DFT results

- LaNdH₆ in R-3m, -1% uniaxial strain along [11-20]: PBE V/N 10.2 Å³/atom
- MgCoNi₂C in P4/mmm, +1.5% shear strain between [100] and [001]: PBEsol ⟨d_NN⟩ 2.018 Å, d_min(C–first shell) 1.838 Å, maximum distance from C to its first-shell neighbors 1.896 Å
- TaNbSb₂O₁₀ in Pm, +2.4% biaxial strain in the (001) plane: PBEsol V/N 14.1 Å³/atom
- AlB7P8 in P-6m2, at 4.5 GPa: PBE+D3(BJ) V/N 14.5 Å³/atom